r²SCAN on r²SCAN+rVV10 geometries gives a surface As atom (bonded to 3 Ga, and to W of the adsorbate; 0.3 Å below the adsorbate-free surface's top heavy atom) beside the adsorbed product of the step WF6 → WF5* + F* on clean GaAs(110) (surface coverage 0.74 nm⁻²) (remark: the product may have lower forms; less sure, as electrons probably drifted into a level that the hole pulls down) a Bader charge on core-ionised As, counting the hole's positive charge of -0.77 e.